Simulation summary

Compound & Theory & Remark & Result & experiment \\
\hline
BP(110) [F$\bar{4}$3m]/Rb$_2$S$_5$(001) [P2$_1$2$_1$2$_1$] & r2SCAN+rVV10 & - & work of interfacial separation 0.46 J/m²; shortest nearest-neighbour distance across the interface 1.97 Å; interface dipole barrier 1.56 eV & - \\
GaAs(110) covered by WSi$_2$ & r2SCAN with HSE06 band edges & this method failed a lab check: a barrier's change between two contacts on one III–V crystal; this method failed a lab check: a barrier's change between two nitrides or other such compounds on Si or Ge & n-type Schottky barrier 0.59 eV; p-type Schottky barrier 0.63 eV & WSi2 on GaAs: Schottky barrier for electrons = 0.7 eV (sputtered WSi2 under Ti-Pt-Au, ideality 1.4) \\
TiN on H-terminated diamond(110) & r2SCAN & - & interfacial energy 0.64 J/m² & - \\
Ge(111) covered by Ir$_2$Si & r2SCAN with HSE06 band edges & - & n-type Schottky barrier 0.62 eV; p-type Schottky barrier 0.03 eV & - \\
TiNi2Ga on 4H-SiC(0001) & r2SCAN with HSE06 band edges & this method failed its lab check & n-type Schottky barrier 1.16 eV; p-type Schottky barrier 1.98 eV & - \\
BN(0001) [P6$_3$/mmc] with a CuScO$_2$(10$\bar{1}$0) [P6$_3$/mmc] overlayer & r2SCAN+rVV10 with HSE06 band edges & - & ΔE$_v$ (CuScO$_2$ relative to BN) 1.21 eV; ΔE$_c$ (CuScO$_2$ relative to BN) -0.65 eV & - \\
InBr(110) [Cmcm]/Sr$_4$P$_2$O(001) [I4/mmm] & r2SCAN+rVV10 & - & work of interfacial separation 0.99 J/m²; shortest nearest-neighbour distance across the interface 2.51 Å; interface dipole barrier -0.37 eV & - \\
Ta3Y on amorphous HfO2 & r2SCAN with HSE06 band edges & a learned potential made the glass; doubtful & p-type Schottky barrier 4.50 eV & - \\